DFT results

TiMoMn4 (F-43m, #216); r2SCAN; G 82.6 GPa; Young modulus 195 GPa; Poisson ratio 0.18; crystallographic density Dx 7.21 g/cm^3; bulk modulus under hydrostatic loading 102 GPa; AU 0.00
Sc4As3S (Cmmm); r2SCAN; principal EFG component Vzz at the S site 0.62 ×10²¹ V/m²; EFG asymmetry (S) 0.43; magnitude of the S quadrupole coupling constant 1.04 MHz; highest nuclear quadrupole resonance frequency of sulfur 0.538 MHz